A (0001)-oriented slab of RhPd₂ (about 14 Å thick ({111} on the underlying cubic axes), with Ni for the outermost Pd) was studied in PBEsol, where its near-Fermi-level density of states (DOS, window half-width ≈ 0.2 eV) equals 2.042 states/eV per atom, its spin polarization P close to the Fermi level equals -26.89 % and its maximum spin magnetic moment on a single atom equals 0.898 μB.